Computed values

compound & space group & system & theory & net magnetization [Bohr magnetons per atom] \\
\hline
Cs6MnO4 & P63mc & - & DFT-r2SCAN & 0.00 \\
LaBiFe2O6 & R3 & (0001)-plane biaxial strain: +2%, cell clamped out of plane & DFT (LDA) & 0.00 \\